{"formula": "tetragonal SnZn2SiAs4", "sg": "I-42m", "xc": "r²SCAN shifted to the HSE06 gap", "RI at 589 nm (polarization ⊥ c)": 3.53, "real part of the refractive index for E ∥ c at 589 nm": 3.95}